DFT results

Q: What does GGA-PBEsol give for diffusion of the interstitial H along the Σ9 (221)[1-10] symmetric tilt grain boundary in fluorite CoSi2 (remark: not checked against measurements)?
A: The migration energy barrier in the [1-10] direction is 0.67 eV, the migration energy barrier in the [11-4] direction is 0.87 eV, the lowest-direction migration energy relative to bulk is 0.37 eV and the migration barrier in the easiest direction minus the bulk's, plus the segregation energy is -0.31 eV.

Q: What does r2SCAN+rVV10 give for the reaction O-GaEt(OH)* + H2O → O-Ga(OH)2* + C2H6 (co-reactant's ligand exchange; following O-H* + GaEt3 → O-GaEt2* + C2H6 and then O-GaEt2* + H2O → O-GaEt(OH)* + C2H6; the grafted Ga is bonded to one O and one OH of the surface) on SiO2(101) (α-cristobalite, 4.9 single silanols/nm²) (1.63 nm² surface cell) (remark: not checked against measurements; includes a rearrangement of the surface)?
A: The energy change on reactant adsorption (adsorbed minus separated) is -1.02 eV.

Q: What does r2SCAN ΔSCF on r2SCAN+rVV10 geometries give for a surface Hf atom (bonded to 6 O, and to N of the adsorbate; 2.9 Å below the adsorbate-free surface's top heavy atom) beside intact adsorbed Mo(NMe2)4 on a-HfO2 (6.7 OH/nm²) (0.84 nm⁻² coverage) (remark: its lab check passed, but had no case like this; one small patch, and a learned potential made the glass; a lower magnetic state wasn't used; at best metastable, as a reacted form is lower; less sure for a transition metal in a compound)?
A: The Hf 4f7/2 CLS in the initial-state approximation, relative to the substrate peak is 0.42 eV.

Task: estimate the rev-vdW-DF2 result for HCOO adsorbed on Mo(110) already carrying 1.7 (CH3)3CN adsorbates per square nanometre (1.75 nm² surface supercell).
Answer: total net Bader charge summed over the adsorbate atoms -1.32 e, change in work function due to adsorption -0.07 eV and highest-frequency harmonic mode of the adsorbate 3001 cm-1

Q: What does r2SCAN+rVV10 give for a shorted capacitor of polar (Pca21) Hf0.5Zr0.5O2 (111) between Pt(111) electrodes (6 cation planes thick, ordered alloy, fcc Pt strained to fit the film, abrupt single-domain model, polarization counted from cubic fluorite, polarized from bottom to top, with one O vacancy just under cation plane 3 from the bottom (by its place in the cubic fluorite), on a site that is threefold in the bulk, one per 45 Å², neutral cell) (remark: not checked against measurements; an electrode reconstructed; the defect may be spread over several sites)?
A: The minimum vacancy–zirconium separation after structural relaxation is 2.48 Å, the minimum vacancy–oxygen separation after structural relaxation is 1.87 Å and the minimum vacancy–hafnium separation after structural relaxation is 2.07 Å.

Q: What does r2SCAN+rVV10 give for the removal of one surface atom as Ru(g) on initially bare Ru(10-10), after adsorbing 8.7 Br per nm² (0.92 nm² cell) (remark: not checked against measurements; an upper bound; its electronic state is in doubt; r2SCAN+rVV10's magnetism here may be an artefact)?
A: The lowest-energy removal cost among the sites examined, any ligands taken off the surface is 7.39 eV.

Q: What does LAK on r2SCAN geometries give for a Ga atom (neighbours O at 1.82, 1.84 and 1.85 Å; nearest metal In at 2.96 Å; 2.19 Å from the defect) at an O vacancy with one H 4.0 Å away (charge 0; as H on metal; the missing O was bonded to 2 In and 2 Ga; the metals nearest to the vacant site are In at 1.7 Å, Zn at 1.8 Å, Ga at 2.2 Å, Ga at 3.2 Å and Ga at 3.6 Å) in amorphous mixed oxide of indium, gallium and zinc in the atomic proportions 2:3:1 (remark: not checked against measurements; a learned potential made the glass; it may ionize in a larger cell; the isotropic part lacks core polarization; this form is never the stable one in HSE06)?
A: The ⁶⁹Ga Fermi-contact hyperfine constant is 608 MHz, the smallest-magnitude ⁶⁹Ga A-tensor principal value is 558 MHz, the ⁶⁹Ga HFC tensor principal value of intermediate magnitude is 565 MHz and the ⁶⁹Ga hyperfine tensor eigenvalue of greatest magnitude is 701 MHz.

Q: What does r2SCAN-D4//ωB97X-D3(BJ) give for the protonolysis reaction Ta(OH)Cl4(g) + H2O(g) → Ta(OH)2Cl3(g) + HCl(g) (remark: the same calculation in ωB97M-V missed its lab check on transition metals' reaction enthalpies)?
A: The enthalpy change from reactants to products at 298 K is -0.9 kJ mol⁻¹.